Calculated properties

Compound; Symmetry; System; Functional; Average Pt 4f7/2 binding energy in the initial-state approximation [eV]; Maximum Pt 4f7/2 BE difference between sites (initial-state estimate) [eV]
Zn3Pt4Ge5; P-4m2; element: Pt; r2SCAN, initial state alone; 71.44; 0.24